Calculated properties

We ran transition-state theory on r2SCAN+rVV10 on one CH4 molecule in normal-density SiO2 continuous random network generated by bond switching (passing through a ring of 7 Si and 7 O at one periodic cell's bottleneck, centred 2.29 Å from the nearest atom of the undisturbed structure, closest contact 2.18 Å between H of the gas and O of the glass) (remark: not checked against measurements; the glass is a bond-switching model; uncertain by an order of magnitude or more; a real film may be far more permeable) and found that its base-10 logarithm of the gas permeability of that cell in mol/(m·s·Pa) at 25 °C in the dilute limit is -39.0, its base-10 logarithm of the gas permeability of that cell in mol/(m·s·Pa) at 200 °C in the dilute limit is -30.2, its base-10 logarithm of the gas permeability of that cell in mol/(m·s·Pa) at 400 °C in the dilute limit is -25.7 and its base-10 logarithm of the gas permeability of that cell in mol/(m·s·Pa) at 900 °C in the dilute limit is -21.0.

When one NH3 molecule in amorphous SiOCN containing 11 atomic percent hydrogen (modeled as Si40O40N18C10H14) (at one cell's bottleneck, in a ring of 8 Si, 2 C, 1 N and 5 O atoms, centred 2.22 Å from the nearest atom of the undisturbed glass, closest contact H to N 1.91 Å) is calculated with transition-state theory on r2SCAN+rVV10 (remark: not checked against measurements; the glass is a bond-switching model; may hold only below about 10^1 Pa; uncertain by an order of magnitude or more; a real film may be far more permeable), the base-10 logarithm of the gas permeability of that cell in mol/(m·s·Pa) at 25 °C in the dilute limit is -23.9.